DFT results

When an O atom (bonded to 3 In and 1 Ga; 3.42 Å from the defect) at an O vacancy holding one H (charge -1; as H on metal; the missing O was bonded to 2 Ga and 1 Zn; nearest metals Zn at 1.5 Å, Ga at 1.7 Å, Ga at 2.1 Å, In at 3.3 Å and In at 3.8 Å) in low-density amorphous structure of InGaZnO4 at 5.24 grams per cubic centimetre is calculated with LAK on r2SCAN geometries (remark: such values missed their lab check; a learned potential made the glass; metals trap two of the electrons, and in HSE06 such forms are almost never as stable as charge +1), the ¹⁷O quadrupolar coupling constant C_Q is 1.63 MHz.
We ran LAK on r2SCAN geometries on an O atom (bonded to 1 In and 2 Zn at 1.95 to 2.06 Å) in amorphous oxide with a metal composition of In:Ga:Zn = 1:3:6 (defect-free, melt-quenched sample 3) (remark: such values missed their lab check; a learned potential made the glass) and found that its ¹⁷O quadrupolar coupling constant C_Q is 3.15 MHz.
We ran r2SCAN with semicore states on an O atom (bonded to 1 In, 1 Ga and 1 Zn at 1.82 to 2.25 Å) in amorphous oxide with a metal composition of In:Ga:Zn = 3:1:2 (defect-free, melt-quenched sample 4) (remark: such values missed their lab check; a learned potential made the glass) and found that its ¹⁷O quadrupolar coupling constant C_Q is 5.18 MHz.
We ran DFT-r2SCAN on an O atom (bonded to 1 In, 1 Ga and 1 Zn; 2.82 Å from the defect) at an O vacancy (charge 0; the missing O was bonded to 2 In and 2 Zn; nearest metals Zn at 1.7 Å, In at 1.7 Å, In at 2.3 Å, Zn at 3.0 Å and Ga at 3.5 Å) in amorphous oxide with a metal composition of In:Ga:Zn = 1:1:2 (remark: such values missed their lab check; a learned potential made the glass; the structure isn't a minimum in HSE06) and found that its ¹⁷O quadrupolar coupling constant C_Q is 4.31 MHz and its electric-field-gradient (EFG) asymmetry η is 0.23.
When an O atom (bonded to 3 In and 1 Zn at 2.09 to 2.35 Å) in amorphous In-Ga-Zn oxide (In:Ga:Zn = 4:2:3) (defect-free, quenched sample 6) is calculated with LAK on r2SCAN geometries (remark: such values missed their lab check; a learned potential made the glass), the ¹⁷O quadrupolar coupling constant C_Q is -2.09 MHz.
When an O atom (bonded to 2 In, 1 Ga and 1 Zn; 3.18 Å from the defect) at an O vacancy (charge 0; the missing O was bonded to 1 Ga and 3 Zn; nearest metals Zn at 1.5 Å, Ga at 1.6 Å, Zn at 2.2 Å, Zn at 2.6 Å and Zn at 2.8 Å) in amorphous oxide with a metal composition of In:Ga:Zn = 1:1:4 is calculated with LAK on r2SCAN geometries (remark: such values missed their lab check; a learned potential made the glass; includes a lasting rearrangement of the glass), the ¹⁷O quadrupolar coupling constant C_Q is -1.50 MHz.
We ran DFT-r2SCAN on an O atom (bonded to 2 In and 2 Zn; 3.27 Å from the defect) at interstitial H (charge +1; as a hydroxyl; nearest metals Ga at 2.4 Å, Zn at 2.7 Å, Zn at 2.8 Å, Zn at 2.9 Å and Ga at 3.0 Å) in amorphous oxide with a metal composition of In:Ga:Zn = 3:1:1 (remark: such values missed their lab check; a learned potential made the glass) and found that its ¹⁷O quadrupolar coupling constant C_Q is -2.17 MHz and its electric-field-gradient (EFG) asymmetry η is 0.79.
We ran LAK on r2SCAN geometries on an O atom (bonded to 3 Ga; 2.65 Å from the defect) at an O vacancy (charge +2; the missing O was bonded to 3 Ga; nearest metals Ga at 2.1 Å, Ga at 2.6 Å, Ga at 2.7 Å, Ga at 3.1 Å and Ga at 3.4 Å) in a-InGaO (In:Ga = 1:5) (remark: such values missed their lab check; a learned potential made the glass; includes a lasting rearrangement of the glass) and found that its ¹⁷O quadrupolar coupling constant C_Q is 4.41 MHz.
When an O atom (bonded to 3 In; 2.49 Å from the defect) at interstitial H (charge -1; as H on metal; nearest metals In at 2.0 Å, In at 2.0 Å, In at 2.6 Å, In at 2.8 Å and In at 3.4 Å) in amorphous In2O3 is calculated with HSE06 on r2SCAN geometries (remark: such values missed their lab check; a learned potential made the glass; usually not the lowest form at this charge), the ¹⁷O quadrupolar coupling constant C_Q is 6.79 MHz.
We ran HSE06 on r2SCAN geometries on an O atom (of a hydroxyl; neighbours Ga at 2.04 Å (which has 5 O), Ga at 2.07 Å (5 O), Zn at 2.13 Å (5 O); H at 0.974 Å; 0.97 Å from the defect) at interstitial H (charge +1; as a hydroxyl; nearest metals Ga at 2.3 Å, Zn at 2.4 Å, Ga at 2.5 Å, Ga at 2.9 Å and In at 3.3 Å) in amorphous oxide with a metal composition of In:Ga:Zn = 2:1:2 (remark: such values missed their lab check; a learned potential made the glass; includes a lasting rearrangement of the glass) and found that its ¹⁷O quadrupolar coupling constant C_Q is -4.94 MHz and its electric-field-gradient (EFG) asymmetry η is 0.61.
When an O atom (bonded to 3 In at 2.03 to 2.10 Å) in a-InGaO (In:Ga = 3:1) (defect-free, melt-quenched sample 1) is calculated with LAK on r2SCAN geometries (remark: such values missed their lab check; a learned potential made the glass), the ¹⁷O quadrupolar coupling constant C_Q is 3.09 MHz.
When an O atom (bonded to 2 In and 1 Zn at 1.92 to 2.08 Å) in amorphous In-Ga-Zn oxide (In:Ga:Zn = 2:1:3) (defect-free, quenched sample 2) is calculated with DFT-r2SCAN (remark: such values missed their lab check; a learned potential made the glass), the ¹⁷O quadrupolar coupling constant C_Q is 5.07 MHz and the electric-field-gradient (EFG) asymmetry η is 0.49.